Computed values

r2SCAN+rVV10 run on a free-standing (011) film of 8 cation layers cut from polar orthorhombic (Pca21) Hf0.5Zr0.5O2, polar axis c, Hf and Zr in alternate planes, with 2 × (O replaced by 2 F) on each face per 37 Å² cell (remark: not checked against measurements) finished: mean bond length of F bound to 1 cation (at the polarization's negative face) = 1.88 Å, mean Bader charge of F bound to 1 cation (at the polarization's negative face) = -0.65 e, average bond length of 2-fold coordinated F at the negative polar surface = 2.14 Å, mean QTAIM charge of F coordinated by 2 cations at the negative-polarization surface = -0.77 e, average bond length of 3-fold coordinated O at the negative polar surface = 2.07 Å, mean QTAIM charge of O coordinated by 3 cations at the negative-polarization surface = -1.27 e
r2SCAN+rVV10 run on freestanding rutile-type SnO2 (P42/mnm) nanosheet with (110) faces and a thickness of 4 cation layers, 2×1 cell, with 2 × (O replaced by 2 F) on each face per 43 Å² cell (remark: not checked against measurements) finished: average bond length of surface F bonded to 1 cation = 1.90 Å, ⟨q_Bader⟩ for surface F coordinated by 1 cation = -0.69 e, avg. bond length of surface F (CN = 2) = 2.08 Å, average Bader charge of 2-fold coordinated surface F = -0.72 e, avg. bond length of surface O (CN = 3) = 2.07 Å, average Bader charge of 3-fold coordinated surface O = -1.29 e
r2SCAN+rVV10 run on isolated slab with 5 metal-atom layers built from bulk P21/c HfO2 in the (111) orientation, adsorbate density 4 HF/49 Å² on each face (remark: not checked against measurements) finished: average bond length of surface F bonded to 1 cation = 1.99 Å, ⟨q_Bader⟩ for surface F coordinated by 1 cation = -0.74 e, avg. bond length of surface F (CN = 2) = 2.07 Å, average Bader charge of 2-fold coordinated surface F = -0.76 e, avg. bond length of surface O (CN = 3) = 2.07 Å, average Bader charge of 3-fold coordinated surface O = -1.29 e
r2SCAN+rVV10 run on isolated slab with 6 metal-atom layers built from bulk P21/c ZrO2 in the (001) orientation, adsorbate density 2 HF/27 Å² on each face (remark: not checked against measurements) finished: average bond length of surface F bonded to 1 cation = 1.98 Å, ⟨q_Bader⟩ for surface F coordinated by 1 cation = -0.74 e, avg. bond length of surface F (CN = 2) = 2.10 Å, average Bader charge of 2-fold coordinated surface F = -0.79 e, avg. bond length of surface O (CN = 3) = 2.11 Å, average Bader charge of 3-fold coordinated surface O = -1.31 e
r2SCAN+rVV10 run on isolated slab of 6 cation layers cleaved from bulk brookite TiO2 parallel to (001), indices based on a 9.2 × 5.4 × 5.1 Å unit cell, F substituted for 1 O per 50 Å² on each face, 2 F per O removed (remark: not checked against measurements) finished: average bond length of surface F bonded to 1 cation = 1.79 Å, ⟨q_Bader⟩ for surface F coordinated by 1 cation = -0.65 e, avg. bond length of surface F (CN = 2) = 2.01 Å, average Bader charge of 2-fold coordinated surface F = -0.73 e, avg. bond length of surface O (CN = 2) = 1.83 Å, average Bader charge of 2-fold coordinated surface O = -1.07 e
r2SCAN+rVV10 run on unsupported (001) thin film of β-phase (C2/m) Ga2O3 with a thickness of 6 cation layers, indexed on a 12.2 × 3.0 × 5.8 Å cell, 2×1 cell, with 2 × (O replaced by 2 F) on each face per 37 Å² cell (remark: not checked against measurements) finished: average bond length of surface F bonded to 1 cation = 1.73 Å, ⟨q_Bader⟩ for surface F coordinated by 1 cation = -0.69 e, avg. bond length of surface F (CN = 2) = 1.92 Å, average Bader charge of 2-fold coordinated surface F = -0.73 e, avg. bond length of surface O (CN = 3) = 1.87 Å, average Bader charge of 3-fold coordinated surface O = -1.28 e
r2SCAN+rVV10 run on a free-standing (110) film of 8 cation layers cut from cubic (fluorite, Fm-3m) CeO2, with 2 HF taken up on each face per 42 Å² cell (remark: not checked against measurements; sensitive to the arrangement of H) finished: mean bond length of F bound to 1 cation (at the face with the lower vacuum level) = 2.17 Å, mean Bader charge of F bound to 1 cation (at the face with the lower vacuum level) = -0.73 e, ⟨M–F⟩ bond length of 3-coordinated F at the lower-vacuum-level termination = 2.47 Å, average Bader charge QB of fluorine with 3 neighbouring cations at the face where the vacuum level is lower = -0.77 e, ⟨M–O⟩ bond length of 3-coordinated O at the lower-vacuum-level termination = 2.27 Å, average Bader charge QB of oxygen with 3 neighbouring cations at the face where the vacuum level is lower = -1.13 e